Simulation summary

Crystal  Symmetry  Case  Method  Remark  Result
ScHf₄N₅  I4/m, No. 87  dilute Cu solute  r2SCAN meta-GGA  it replaces Hf; with a chemical potential of -2.08 eV for the replaced atom  enthalpy of solution from the pure element 1.40 eV
hafnon (HfSiO₄)  -  P_Si-B_Si associate  HSE06 hybrid DFT  some electrons of B_Si–P_Si(-4) may be the host's own; B_Si–P_Si(-4) may not be converged  magnetic moment (q = -4) 0 μ_B
alpha-quartz GeO₂  -  V_O-Y_Ge associate  HSE06 hybrid DFT  a lower state of Y_Ge–v_O(+2) may be missing; Y_Ge can rearrange into a lower defect  E_bind for Y_Ge (q = 0) + V_O (q = +2) → (Y_Ge-V_O) (q = +2) (positive means attraction) 1.86 eV
Mg₂PdF₈  C2/m, No. 12  (001) slab, top layer 2 F, then MgF₂, from the bulk band edges  r2SCAN meta-GGA  -  conduction band minimum below the vacuum level 6.87 eV